Relaxed structures from a DFT study of WSe2 (P63/mmc); 2H polytype, in shear on (0001) along [2-1-10]

They can include metastable forms, forms that only their symmetry keeps from distorting, and reference structures, such as a clean host or a free molecule. Many lattices were held, and may come from another functional.

The crystal (WSe2), relaxed in r2SCAN+rVV10 with its shear strain held at 1.4% and its other strains free:
{"group": "C2/c", "cell": {"a": 3.301, "b": 5.718, "c": 13.177, "beta": 90.8}, "sites": [["Se", "8f", 0.0068, 0.3336, 0.3764], ["W", "4e", 0, 0.333, 0.75]]}

The crystal (WSe2), relaxed in r2SCAN+rVV10 with its shear strain held at 3.5% and its other strains free:
{"group": "C2/c", "cell": {"a": 3.301, "b": 5.719, "c": 13.216, "beta": 92.0}, "sites": [["Se", "8f", 0.0169, 0.3365, 0.3761], ["W", "4e", 0, 0.3303, 0.75]]}

The crystal (WSe2), relaxed in r2SCAN+rVV10 with its shear strain held at 10.5% and its other strains free:
{"group": "C2/c", "cell": {"a": 3.299, "b": 5.722, "c": 13.475, "beta": 95.89}, "sites": [["Se", "8f", 0.0513, 0.3586, 0.3743], ["W", "4e", 0, 0.3082, 0.75]]}

The crystal (WSe2), relaxed in r2SCAN+rVV10 with its shear strain held at 5.25% and its other strains free:
{"group": "C2/c", "cell": {"a": 3.3, "b": 5.719, "c": 13.27, "beta": 92.99}, "sites": [["Se", "8f", 0.0254, 0.3402, 0.8757], ["W", "4e", 0, 0.3265, 0.25]]}

The crystal (WSe2), relaxed in r2SCAN+rVV10 with its shear strain held at 6.12% and its other strains free:
{"group": "C2/c", "cell": {"a": 3.3, "b": 5.72, "c": 13.305, "beta": 93.47}, "sites": [["Se", "8f", 0.0296, 0.3427, 0.8754], ["W", "4e", 0, 0.324, 0.25]]}

The crystal (WSe2), relaxed in r2SCAN+rVV10 with its shear strain held at 8.75% and its other strains free:
{"group": "C2/c", "cell": {"a": 3.3, "b": 5.721, "c": 13.412, "beta": 94.93}, "sites": [["Se", "8f", 0.0426, 0.3515, 0.3747], ["W", "4e", 0, 0.3153, 0.75]]}

The crystal (WSe2), relaxed in r2SCAN+rVV10 with its shear strain held at 7.88% and its other strains free:
{"group": "C2/c", "cell": {"a": 3.3, "b": 5.721, "c": 13.375, "beta": 94.45}, "sites": [["Se", "8f", 0.0383, 0.3485, 0.3749], ["W", "4e", 0, 0.3183, 0.75]]}

The crystal (WSe2), relaxed in r2SCAN+rVV10 with its shear strain held at 7% and its other strains free:
{"group": "C2/c", "cell": {"a": 3.3, "b": 5.721, "c": 13.342, "beta": 93.96}, "sites": [["Se", "8f", 0.034, 0.3453, 0.8752], ["W", "4e", 0, 0.3215, 0.25]]}

The crystal (WSe2), relaxed in rev-vdW-DF2 with its shear strain held at 1.4% and its other strains free:
{"group": "C2/c", "cell": {"a": 3.304, "b": 5.722, "c": 13.236, "beta": 90.8}, "sites": [["Se", "8f", 0.0068, 0.3336, 0.3769], ["W", "4e", 0, 0.333, 0.75]]}

The crystal (WSe2), relaxed in rev-vdW-DF2 with its shear strain held at 3.5% and its other strains free:
{"group": "C2/c", "cell": {"a": 3.303, "b": 5.723, "c": 13.277, "beta": 92.0}, "sites": [["Se", "8f", 0.0171, 0.3362, 0.3766], ["W", "4e", 0, 0.3305, 0.75]]}

The crystal (WSe2), relaxed in rev-vdW-DF2 with its shear strain held at 10.5% and its other strains free:
{"group": "C2/c", "cell": {"a": 3.302, "b": 5.727, "c": 13.547, "beta": 95.89}, "sites": [["Se", "8f", 0.0517, 0.3587, 0.3746], ["W", "4e", 0, 0.3081, 0.75]]}

The crystal (WSe2), relaxed in rev-vdW-DF2 with its shear strain held at 5.25% and its other strains free:
{"group": "C2/c", "cell": {"a": 3.303, "b": 5.723, "c": 13.339, "beta": 92.98}, "sites": [["Se", "8f", 0.0257, 0.3403, 0.3761], ["W", "4e", 0, 0.3264, 0.75]]}

The crystal (WSe2), relaxed in rev-vdW-DF2 with its shear strain held at 6.12% and its other strains free:
{"group": "C2/c", "cell": {"a": 3.303, "b": 5.724, "c": 13.378, "beta": 93.47}, "sites": [["Se", "8f", 0.03, 0.3428, 0.8757], ["W", "4e", 0, 0.3239, 0.25]]}

The crystal (WSe2), relaxed in rev-vdW-DF2 with its shear strain held at 8.75% and its other strains free:
{"group": "C2/c", "cell": {"a": 3.302, "b": 5.725, "c": 13.481, "beta": 94.93}, "sites": [["Se", "8f", 0.043, 0.3523, 0.375], ["W", "4e", 0, 0.3145, 0.75]]}

The crystal (WSe2), relaxed in rev-vdW-DF2 with its shear strain held at 7% and its other strains free:
{"group": "C2/c", "cell": {"a": 3.302, "b": 5.725, "c": 13.412, "beta": 93.96}, "sites": [["Se", "8f", 0.0343, 0.3458, 0.8755], ["W", "4e", 0, 0.321, 0.25]]}

The crystal (WSe2), relaxed in rev-vdW-DF2 with its shear strain held at 8.32% and its other strains free:
{"group": "C2/c", "cell": {"a": 3.302, "b": 5.725, "c": 13.472, "beta": 94.69}, "sites": [["Se", "8f", 0.0409, 0.35, 0.375], ["W", "4e", 0, 0.3168, 0.75]]}

The crystal (WSe2), relaxed in rev-vdW-DF2 with its shear strain held at 7.88% and its other strains free:
{"group": "C2/c", "cell": {"a": 3.302, "b": 5.725, "c": 13.456, "beta": 94.44}, "sites": [["Se", "8f", 0.0387, 0.348, 0.3752], ["W", "4e", 0, 0.3188, 0.75]]}
